Calculated properties

## NaGaTe2 (space group Pna21)
r2SCAN+rVV10 results
bulk modulus B: 20 GPa

## NbEuN2 (space group R-3m)
DFT-r2SCAN results
bulk modulus B: 208 GPa